Computed values

A pair made of a H interstitial defect and an O-site vacancy in monoclinic hafnium oxide (O site with 3 Hf ligands, mean bond length 2.08 Å, net spin moment 0 μB when the charge is +3 and 1 μB when it is +2) was studied in HISS + one-dimensional multiphonon theory with HSE06 coupling (remark: one charge is never the lowest (negative U); the pair isn't bound at some charges; from an extrapolated curve; other routes probably dominate; such values missed their lab check badly, and real capture can be far faster), where its electron-capture cross section of the +3 charge state at 300 K, direct multiphonon process equals 9.1e-17 cm².
The etch step (*O)3Si(OSi(CH3)3) + HF(g) + HF(g) → (*O)3SiF + HF(g) + Si(CH3)3(OH)(g) (HF replacing OSi(CH3)3, with a second HF as the proton's relay) on amorphous SiO2 with 2.1 OSiMe3 and 2.1 OH per nm² (at the Si that starts bonded to O at 1.59, O at 1.61, O at 1.65 and O at 1.65 Å, whose 1.59 Å bond breaks, 1.45 nm² cell) was studied in r2SCAN+rVV10 (remark: one patch of a glass that a learned potential made; one site of one small amorphous model), where its slab HOMO energy vs. vacuum before the reaction step equals -7.00 eV, its vacuum-aligned LUMO level of the starting slab equals -1.40 eV and its dipole change Δμ per cell along the outward surface normal (TS minus starting surface) equals 0.27 e Å.